Formula & Symmetry & Theory & Remark & Magnetic moment [μ_B/atom] \\
\hline
CsSr$_{5}$N$_{10}$ & P4/mmm & DFT-PBEsol & - & 0.00 \\
calcium ferrite-type CaAl$_{2}$O$_{4}$ & - & HSEsol & - & 0.00 \\
NdCuO$_{3}$ & C2/m & DFT-r2SCAN & 4f moments left out & 0.00 \\
CsLuO$_{2}$ & I-42d & DFT-r2SCAN & - & 0.00 \\
η-carbide-type Ti$_{3}$Cu$_{3}$O & - & DFT-r2SCAN & - & 0.20 \\
Ti$_{6}$PNS$_{13}$ & R3 & HSE06+D3 & - & 0.00 \\
zinc orthotitanate (Zn$_{2}$TiO$_{4}$) & I-42d & DFT-HSE06 & - & 0.00 \\
KBa$_{2}$Y(CN$_{2}$)$_{4}$ & P422 & DFT-r2SCAN & - & 0.00 \\
PdSiSe$_{3}$ & C2/m & r2SCAN+rVV10 & - & 0.00 \\
In4Nb7Mo5O24 & Pm & DFT-r2SCAN & - & 0.00 \\
Co9Ru9InGaAl16 & Pmmm & DFT-r2SCAN & - & 0.00 \\
InGaAs$_{2}$ & I-42d & DFT-HSE06 & - & 0.00 \\